Calculated properties

crystal, symmetry, system, method, result
Zn6S3Se2Te, P3m1, "+1.5% biaxial strain in the (0001) plane, other dimensions held", HSE06 hybrid DFT, "computed smallest direct gap 1.255 eV; energy relative to the unstrained cell 4.618 meV/atom; mean in-plane stress, positive in tension 2.123 GPa"
CaNa2SiSTe3, "Cm, monoclinic", on the lattice of CaAg2SiSTe3, GW (G₀W₀@r2SCAN), computed smallest direct gap 3.345 eV